{"compound": "lithium vanadium osmium silicide LiVOsSi", "space_group": "F-43m", "method": "vdW-DF-cx", "formation energy [eV per atom]": -0.4}